According to GFN1-xTB (tight binding), ordered In0.25Ga0.75P0.5As0.5 (Cm, #8) has a ΔE_mix vs. Pmc21 In2PAs and Pmc21 Ga2PAs of -120.0 meV atom⁻¹.